BeO(11-20) [P6_3mc]/Ti(10-10) [P6_3/mmc] interface | r²SCAN+rVV10 (remark: this method missed its lab check) | out-of-plane static permittivity of the film's bulk crystal: 6.71 | ion-clamped dielectric constant of the film's bulk crystal perpendicular to the film plane: 2.95